| crystal | symmetry | theory | result |
|---|---|---|---|
| Bi2S6O21 | P-1 | r2SCAN+rVV10 | electron effective mass m* along a direction tilted 23° from the reciprocal axis b* 1.2 m0; electron effective mass at 19° from [011] 4.1 m0; effective mass of conduction electrons along a direction inclined 8° to the reciprocal lattice vector a* 6.6 m0 |
| CaMnOSe | Cmc2_1 | r2SCAN meta-GGA | c-axis electron effective mass 0.72 m0; electron mass parallel to the a-axis 0.73 m0; electron mass parallel to the b-axis 0.76 m0 |
| Cu2NiTi3(PO4)6 | P1 | r2SCAN+U | effective mass of electrons at an angle of 13° to the crystallographic a axis 4.7 m0; electron effective mass at 18° from [110] 14 m0 |
| GaAlCr2O6 | R3 | r2SCAN+U | electron effective mass in the ab plane 2.2 m0; c-axis electron effective mass 3.4 m0 |
| Mg(ClO4)2·4H2O | C2/m | r2SCAN+rVV10 | electron mass parallel to the b-axis 0.52 m0; out-of-plane (⊥ ab) electron effective mass m* 0.60 m0; electron mass parallel to the a-axis 0.62 m0 |
| RbTl2InBr6 | R-3 | r2SCAN+rVV10 | electron effective mass in the ab plane 6.3 m0; c-axis electron effective mass 2.1 m0 |
| wadsleyite (Mg2SiO4) | Imma | r2SCAN meta-GGA | electron mass parallel to the b-axis 0.39 m0; c-axis electron effective mass 0.42 m0; electron mass parallel to the a-axis 0.43 m0 |
| CaSbF5 | Pbcm | r2SCAN meta-GGA | electron mass parallel to the b-axis 0.71 m0; c-axis electron effective mass 1.1 m0; electron mass parallel to the a-axis 1.1 m0 |